DFT results

Compound	Symmetry	Case	lab value	Theory	Result
ZnTe	R-3m	-	ZnTe (cubic, F-43m): band gap = 2.25 eV (300 K)	PBEsol+D3(BJ)	calculated minimum direct energy gap 0.881 eV
Cs2SrPbCl6	Fm-3m	-	-	TASK	calculated minimum direct energy gap 6.080 eV
rhombohedral KNbO3	R3m	-0.5% biaxial strain in the (10-10) plane	-	RS-DDH	calculated minimum direct energy gap 4.772 eV
BaCa4O5	C2/m	-	-	TASK	calculated minimum direct energy gap 4.700 eV
MgCd3Hg2S6	P3m1	uniaxial strain ε = +0.8% along [11-20]	-	HSE06 hybrid DFT	calculated minimum direct energy gap 1.337 eV; E_strain 0.263 meV atom⁻¹; stress along the uniaxial loading direction (positive for tension) 0.419 GPa
BaH4O2BrCl	Cm	-	-	HSE06 hybrid DFT	calculated minimum direct energy gap 6.137 eV
TiSi3C4	P-4m2	-	-	M08-SO	calculated minimum direct energy gap 4.852 eV
LaNbSe4	I4_1/a	-	-	DFT-LDA	calculated minimum direct energy gap 0.754 eV
Cs2HfCl4Br2	C2/m	-	-	HSE06 hybrid DFT	calculated minimum direct energy gap 5.014 eV
AgMg2GaO4	I-42m	+2.25% shear, axes [001] and [100]	-	HSE06 hybrid DFT	calculated minimum direct energy gap 2.918 eV; E_strain 1.194 meV atom⁻¹; shear stress τ 1.340 GPa
BeInAlTeSe3	P1	external pressure of 6 GPa	-	PBE0	calculated minimum direct energy gap 3.062 eV
Mg2SeTe	R-3m	under biaxial strain of -0.8% in the (0001) plane	-	WC	calculated minimum direct energy gap 1.387 eV